formation of surface-bound Al(CH3) and acac fragments from Al(acac)(CH3) adsorbed on the Al/Ru-terminated (110) facet of RuAl, acac: acetylacetonate
functional: harmonic transition-state theory on RPBE//rev-vdW-DF2
remark: DFT didn't follow the whole path
log10(k1/s⁻¹), forward step, T = 200 °C: 7.1
log10(k1/s⁻¹), forward step, T = 300 °C: 8.3
log10(k1/s⁻¹), forward step, T = 400 °C: 9.2
log10 of the reverse rate constant in s⁻¹ at 300 °C, per site at unit coverages: 10.0

Ir(CH2CHCH2)(CO)3(a) → Ir(CH2CHCH2)(CO)2(a) + CO(a) on the iridium (100) surface
functional: harmonic transition-state theory on r2SCAN+rVV10//rev-vdW-DF2
remark: the same calculation in rev-vdW-DF2 missed its lab check on barriers; it probably has a faster way to split
log10(k1/s⁻¹), forward step, T = 200 °C: 12.5
log10(k1/s⁻¹), forward step, T = 300 °C: 12.6
log10(k1/s⁻¹), forward step, T = 400 °C: 12.7
log10 of the reverse rate constant in s⁻¹ at 300 °C, per site at unit coverages: 7.3
log10 of the reaction probability per incident gas molecule at 300 °C: 0.0

reaction Al(acac)Cl* → AlCl* + acac* on Al/Cu-terminated η2-CuAl(001) (axes b < c < a), acac: acetylacetonate
functional: harmonic transition-state theory on rev-vdW-DF2
remark: this method missed its lab check on barriers
log10(k1/s⁻¹), forward step, T = 200 °C: -3.2
log10(k1/s⁻¹), forward step, T = 300 °C: 0.1
log10(k1/s⁻¹), forward step, T = 400 °C: 2.4
log10 of the reverse rate constant in s⁻¹ at 300 °C, per site at unit coverages: 8.2

bond-breaking step CH3CH2I* → C2H5* + iodine adatom on ruthenium (0001) with a preadsorbed CH2CHCHCH2 density of 2.0 nm⁻², slab area 1.02 × 10⁻¹⁴ cm² per cell
functional: harmonic transition-state theory on RPBE//rev-vdW-DF2
remark: the barrier may be too low, as DFT didn't follow the whole path
log10(k1/s⁻¹), forward step, T = 200 °C: 11.8
log10(k1/s⁻¹), forward step, T = 300 °C: 12.1
log10(k1/s⁻¹), forward step, T = 400 °C: 12.4
log10 of the reverse rate constant in s⁻¹ at 300 °C, per site at unit coverages: 0.8

CCHCHCO(a) → CHCHC(a) + CO(a) on the platinum (111) surface
functional: harmonic transition-state theory on optB88-vdW//rev-vdW-DF2
remark: the same calculation in rev-vdW-DF2 missed its lab check on barriers
log10(k1/s⁻¹), forward step, T = 200 °C: 3.6
log10(k1/s⁻¹), forward step, T = 300 °C: 5.3
log10(k1/s⁻¹), forward step, T = 400 °C: 6.4
log10 of the reverse rate constant in s⁻¹ at 300 °C, per site at unit coverages: 2.5

reaction AlH(CH3)2* → Al(CH3)2* + H* on Al-terminated θ-CuAl2(001) precovered with 2.2 hfac per nm², 1.83 nm² cell, hfac: hexafluoroacetylacetonate
functional: harmonic transition-state theory on r2SCAN+rVV10//rev-vdW-DF2
remark: the same calculation in rev-vdW-DF2 missed its lab check on clean surfaces' barriers; the layer rearranges into a lower form than its reference; the layer has a lower arrangement that the search missed; counts from the reactant's rearranged layer; the search may have missed a lower arrangement of the layer
log10(k1/s⁻¹), forward step, T = 200 °C: 7.3
log10(k1/s⁻¹), forward step, T = 300 °C: 8.4
log10(k1/s⁻¹), forward step, T = 400 °C: 9.1
log10 of the reverse rate constant in s⁻¹ at 300 °C, per site at unit coverages: 9.1

reaction Rh(Cp)* + O* → Rh* + cyclo[CH(O)CHCHCHCH]* on Rh(100)
functional: harmonic transition-state theory on optB88-vdW//rev-vdW-DF2
remark: the same calculation in rev-vdW-DF2 missed its lab check on barriers
log10 of the forward reaction rate per site in s⁻¹ at unit coverages and 200 °C: -7.6
log10 of the forward reaction rate per site in s⁻¹ at unit coverages and 300 °C: -4.3
log10 of the forward reaction rate per site in s⁻¹ at unit coverages and 400 °C: -2.0
log10 of the reverse rate constant in s⁻¹ at 300 °C, per site at unit coverages: 1.2

dissociation of adsorbed WOF4 into WOF3* and F* on Si-terminated WSi2(112) (tetragonal phase) bearing 3.2 N(CH3)2 per nm², slab area 1.24 × 10⁻¹⁴ cm² per cell
functional: harmonic transition-state theory on optB88-vdW//rev-vdW-DF2
remark: the same calculation in rev-vdW-DF2 missed its lab check on clean surfaces' barriers; DFT didn't follow the whole path; may be too fast, as any rise to the separated fragments isn't counted
log10(k1/s⁻¹), forward step, T = 200 °C: 6.8
log10(k1/s⁻¹), forward step, T = 300 °C: 7.7
log10(k1/s⁻¹), forward step, T = 400 °C: 8.3

Co(NO)_ads → Co_ads + NO_ads on Co/Si-terminated CoSi2(110)
functional: harmonic transition-state theory on rev-vdW-DF2
remark: this method missed its lab check on barriers
log10(k1/s⁻¹), forward step, T = 200 °C: 9.8
log10(k1/s⁻¹), forward step, T = 300 °C: 10.5
log10(k1/s⁻¹), forward step, T = 400 °C: 11.0
log10 of the reverse rate constant in s⁻¹ at 300 °C, per site at unit coverages: 5.4

reaction Zr(cyclo[CCHCHCHCH])(CH3)2(Cp)* → Zr(CH3)2(Cp)* + cyclo[CCHCHCHCH]* on Si-terminated ZrSi2(021) (axes c < a < b)
functional: harmonic transition-state theory on r2SCAN+rVV10//rev-vdW-DF2
remark: the same calculation in rev-vdW-DF2 missed its lab check on barriers; the path may rise further; only an estimate, as no saddle converged
log10(k1/s⁻¹), forward step, T = 200 °C: -1.6
log10(k1/s⁻¹), forward step, T = 300 °C: 1.1
log10(k1/s⁻¹), forward step, T = 400 °C: 3.0
log10 of the reverse rate constant in s⁻¹ at 300 °C, per site at unit coverages: -0.4

reaction Ni(cyclo[CCHCHCHCH])(CH2CHCH2)* → Ni(CH2CHCH2)* + cyclo[CCHCHCHCH]* on Ni/Si-terminated NiSi(010) (axes b < a < c)
functional: harmonic transition-state theory on rev-vdW-DF2
remark: this method missed its lab check on barriers; an adsorbate's ring lies on the surface, and has nearly left its metal
log10(k1/s⁻¹), forward step, T = 200 °C: 9.1
log10(k1/s⁻¹), forward step, T = 300 °C: 9.8
log10(k1/s⁻¹), forward step, T = 400 °C: 10.2

reaction RuCl2(CO)3* → RuCl2(CO)2* + CO* on Ru/Si-terminated CsCl-type RuSi(110) precovered with 16.5 Ru per nm², slab area 0.97 × 10⁻¹⁴ cm² per cell
functional: harmonic transition-state theory on RPBE//rev-vdW-DF2
remark: the program warned about an electronic state; an adsorbed state may be short-lived; it may split as it lands; the surface itself rearranges; may be too fast, as any rise to the separated fragments isn't counted
log10(k1/s⁻¹), forward step, T = 200 °C: 8.6
log10(k1/s⁻¹), forward step, T = 300 °C: 9.3
log10(k1/s⁻¹), forward step, T = 400 °C: 9.8

reaction CoCp(CO)2* → CoCp(CO)* + CO* on Co/Si-terminated CoSi(100) precovered with 2.6 N(CH3)2 per nm², slab area 1.56 × 10⁻¹⁴ cm² per cell
functional: harmonic transition-state theory on optB88-vdW//rev-vdW-DF2
remark: the same calculation in rev-vdW-DF2 missed its lab check on clean surfaces' barriers; an adsorbed state may be short-lived; no saddle, as the path falls straight to the products; may be too fast, as any rise to the separated fragments isn't counted
log10(k1/s⁻¹), forward step, T = 200 °C: 10.8
log10(k1/s⁻¹), forward step, T = 300 °C: 11.2
log10(k1/s⁻¹), forward step, T = 400 °C: 11.6

the reaction Ta(NH2)Br5* → TaBr5* + NH2* on N-terminated ε-TaN(10-11)
functional: harmonic transition-state theory on rev-vdW-DF2
remark: this method missed its lab check on barriers; the path may rise further; only an estimate, as no saddle converged; a reactant or product has no intact minimum; further bonds break past the saddle
log10(k1/s⁻¹), forward step, T = 200 °C: 7.6
log10(k1/s⁻¹), forward step, T = 300 °C: 8.4
log10(k1/s⁻¹), forward step, T = 400 °C: 9.0

the reaction AlClI* → AlI* + Cl* on Al-terminated NiAl(100)
functional: harmonic transition-state theory on optB88-vdW//rev-vdW-DF2
remark: the same calculation in rev-vdW-DF2 missed its lab check on barriers
log10(k1/s⁻¹), forward step, T = 200 °C: 10.1
log10(k1/s⁻¹), forward step, T = 300 °C: 10.5
log10(k1/s⁻¹), forward step, T = 400 °C: 10.8
log10 of the reverse rate constant in s⁻¹ at 300 °C, per site at unit coverages: 6.7

the reaction cyclo[C(CH3)(SiI3)CHCHCHCH]* → cyclo[C(CH3)(SiI2)CHCHCHCH]* + I* on Si-terminated HfSi(210) (axes b < c < a)
functional: harmonic transition-state theory on r2SCAN+rVV10//rev-vdW-DF2
remark: the same calculation in rev-vdW-DF2 missed its lab check on barriers; an adsorbate has partly split; the barrier may be too low, as DFT didn't follow the whole path; it probably has a faster way to split
log10(k1/s⁻¹), forward step, T = 200 °C: 12.3
log10(k1/s⁻¹), forward step, T = 300 °C: 12.3
log10(k1/s⁻¹), forward step, T = 400 °C: 12.3